Calculated properties

interstitial O near the interface of amorphous ZrO2 on amorphous Al2O3, 2.7 Å into the amorphous ZrO2 from interface 1, bonded to 1 Al + 1 O at charge +2, bonded to 3 Al at charge -2
functional: HSE06
remark: one site in one model; the defect moves or rebonds away from this site; its depth differs with its charge; this method missed its lab check
17O isotropic hyperfine interaction at the main spin-bearing atom, charge state +1: -45.5 MHz